Computed values

Within HSE12s, trigonal Al$_2$BPAs$_2$ [P3m1] (ε$_{biax}$ = -1% in the (0001) plane) is found to have a calculated minimum direct band gap of 1.161 eV.
orthorhombic lithium scandium fluoride (Li$_2$ScF$_5$) [Immm] (pressurized to 6 GPa) was studied in r2SCAN+SOC, where its calculated minimum direct band gap equals 7.068 eV.
hexagonal platinum sulfide (PtS$_2$) [P6$_3$mc] (ε$_{biax}$ = +1.6% in the (0001) plane) was studied in HSE06+D3(BJ), where its calculated minimum direct band gap equals 1.815 eV.
Within HSE06, InGaAl2Sb4 [Pmm2] is found to have a calculated minimum direct band gap of 1.254 eV.